First-principles data

| compound | symmetry | theory | mixing energy relative to RbCdCl₃ and KCdCl₃ in the Pm3̄m structure [meV/atom] |
|---|---|---|---|
| Cd₂Cl₆KRb | P4/mmm | DFT (PBE) | -0.001 |